| Crystal | System | Functional | Remark | Adsorption energy (negative if bound) [eV] |
|---|---|---|---|---|
| HfBr4 adsorbed on dried amorphous SiO2, with strained, exposed Si and 1.4 free OH per nm² | coverage 0.69 per nm², intact | ωB97M-V//r²SCAN+rVV10 | the same calculation in r2SCAN+rVV10 missed its lab check; one small patch, and a learned potential made the glass; the surface is metastable, as it has a lower form; at best metastable, as a reacted form is lower in r2SCAN+rVV10 | -1.31 |